In₂Ga₃As₅ in Imm2
functional: MACE-MPA-0 (machine-learned potential)
mean atomic volume: 26 Å^3/atom

Hf5MoNi4 in P4/mmm
functional: DFT-HSE06
mean atomic volume: 16 Å^3/atom